Compound & Symmetry & Functional & Formation energy per atom [eV per atom] \\
\hline
AgAlSSe & Cc, monoclinic & r2SCAN+rVV10 & -0.80 \\